Calculated properties

- Ba2In2Bi2P (barium indium bismuth phosphide) (C2/m): PBEsol min. optical phonon freq. at Γ (imag. as negative) 35.09 1/cm
- TiVAl2 intermetallic (I4/mmm): PET-OMat-S (machine-learned potential) min. optical phonon freq. at Γ (imag. as negative) 149.3 1/cm
- Cs3RbK2Sb2 (cesium rubidium potassium antimonide) (P3m1): r²SCAN min. optical phonon freq. at Γ (imag. as negative) 29.64 1/cm
- Mg3RhAg2 intermetallic (P4/mmm): PET-MAD-S 1.6 (machine-learned potential) min. optical phonon freq. at Γ (imag. as negative) 84.48 1/cm
- TaNb10 intermetallic (C2/m): PBEsol min. optical phonon freq. at Γ (imag. as negative) 76.91 1/cm
- Co3Ni intermetallic (Pmmn): MEAM (force field) min. optical phonon freq. at Γ (imag. as negative) 156.4 1/cm
- Ag3PTe4 (Pmn21): PBEsol min. optical phonon freq. at Γ (imag. as negative) 20.14 1/cm
- Zr3ZnO (zirconium zinc oxide) (Cmcm): SevenNet-0 (machine-learned potential) min. optical phonon freq. at Γ (imag. as negative) 77.06 1/cm
- Ca2LaCu intermetallic (P4mm): PBEsol min. optical phonon freq. at Γ (imag. as negative) 77.00 1/cm
- Ta3Ni2 intermetallic (I4/mmm): PBEsol min. optical phonon freq. at Γ (imag. as negative) 102.2 1/cm
- BaCuSbTe3 (P21/m): PBEsol min. optical phonon freq. at Γ (imag. as negative) 28.92 1/cm
- Ag5Cu intermetallic (Cm): PET-MAD-S 1.6 (machine-learned potential) min. optical phonon freq. at Γ (imag. as negative) 42.97 1/cm
- NbCo3 intermetallic (R-3m): PBEsol min. optical phonon freq. at Γ (imag. as negative) 133.4 1/cm
- Pt5PdCu6 intermetallic (P2/m): PBEsol min. optical phonon freq. at Γ (imag. as negative) 48.52 1/cm
- HfZrRuCo intermetallic (F-43m): PET-OMat-S (machine-learned potential) min. optical phonon freq. at Γ (imag. as negative) 150.1 1/cm
- MgPdGa (Pnma): PBEsol min. optical phonon freq. at Γ (imag. as negative) 67.05 1/cm
- MnFe3Co intermetallic (Cm): r²SCAN (remark: doubtful) min. optical phonon freq. at Γ (imag. as negative) 146.7 1/cm
- Ba5Sr2Au2 intermetallic (P-3m1): PBEsol min. optical phonon freq. at Γ (imag. as negative) 13.47 1/cm
- Zr4CoPt intermetallic (I422): PBEsol min. optical phonon freq. at Γ (imag. as negative) 90.12 1/cm
- CaTl2Br4 (C2/m): PBEsol min. optical phonon freq. at Γ (imag. as negative) 27.50 1/cm
- Bi3S4 (bismuth sulfide) (R-3m): rVV10 min. optical phonon freq. at Γ (imag. as negative) 32.24 1/cm
- La2PdNiSb2 (lanthanum palladium nickel antimonide) (P-6m2): PET-OMat-S (machine-learned potential) min. optical phonon freq. at Γ (imag. as negative) -38.98 1/cm
- MgLa3Al2 (P-3m1): PBEsol min. optical phonon freq. at Γ (imag. as negative) 50.42 1/cm
- Zr5Ru4Ni intermetallic (P4/mmm): PBEsol min. optical phonon freq. at Γ (imag. as negative) 51.12 1/cm